Simulation summary

CoAsO3 in R3c (+3% biaxial strain in the (0001) plane) was studied in DFT (PBEsol) (remark: doubtful), where its shortest center-to-vertex distance in the O coordination polyhedron equals 1.931 Å and its out-of-plane strain normal to (0001) equals -2.413 %.
Within DFT (PBEsol), Ba2TaSnO6 in P4/mmm (+4.5% biaxial strain in the (001) plane, other dimensions held) (remark: doubtful: the k-mesh, or the interpolation on it, may be too coarse) is found to have a shortest center-to-vertex distance in the O coordination polyhedron of 1.886 Å and a longest O–X distance (X = first-shell neighbor) of 2.278 Å.
Within DFT (PBE), monoclinic HfO2 in P21/c is found to have a shortest center-to-vertex distance in the O coordination polyhedron of 2.045 Å and a longest O–X distance (X = first-shell neighbor) of 2.256 Å.
Within DFT (PBEsol), WTi3O8 in P2/m is found to have a shortest center-to-vertex distance in the O coordination polyhedron of 1.908 Å and a longest O–X distance (X = first-shell neighbor) of 2.020 Å.
Within DFT (PBE), Sr2RuSnO6 in C2/m is found to have a shortest center-to-vertex distance in the O coordination polyhedron of 2.015 Å and a longest O–X distance (X = first-shell neighbor) of 2.094 Å.
Within DFT (PBE), Mn4ZnO8 in C2/m is found to have a shortest center-to-vertex distance in the O coordination polyhedron of 1.912 Å and a longest O–X distance (X = first-shell neighbor) of 2.195 Å.
Within DFT (r2SCAN), MgTiO3 in C2/m is found to have a shortest center-to-vertex distance in the O coordination polyhedron of 1.757 Å and a longest O–X distance (X = first-shell neighbor) of 2.273 Å.
Na3Cu5O4 in Cm was studied in DFT (PBEsol), where its shortest center-to-vertex distance in the O coordination polyhedron equals 1.781 Å and its longest O–X distance (X = first-shell neighbor) equals 1.862 Å.
ZrMo2O8 in C2/c was studied in DFT (PBE), where its shortest center-to-vertex distance in the O coordination polyhedron equals 1.681 Å and its longest O–X distance (X = first-shell neighbor) equals 2.442 Å.
Within DFT (PBEsol), AlTaN2O in C2/m is found to have a shortest center-to-vertex distance in the O coordination polyhedron of 1.968 Å and a longest O–X distance (X = first-shell neighbor) of 1.968 Å.
ordered Hf0.5Zr0.5O2 in Pc was studied in DFT (PBEsol), where its shortest center-to-vertex distance in the O coordination polyhedron equals 2.030 Å and its longest O–X distance (X = first-shell neighbor) equals 2.253 Å.
LaScHf2O7 in C2 was studied in DFT (PBEsol), where its shortest center-to-vertex distance in the O coordination polyhedron equals 1.952 Å and its longest O–X distance (X = first-shell neighbor) equals 2.278 Å.